Calculated properties

ordered Ga0.5Al0.5N (No. 115) (at 10 GPa) was studied in r2SCAN, where its average volume per atom equals 10.4 Å3/atom.
NbCo5 (No. 189) was studied in PBEsol, where its average volume per atom equals 11.2 Å3/atom.
Within PBEsol, Mg2Zr2Zn (No. 139) is found to have an average volume per atom of 20.1 Å3/atom.
HfV2Al2In2 (No. 44) was studied in r2SCAN, where its average volume per atom equals 17.3 Å3/atom.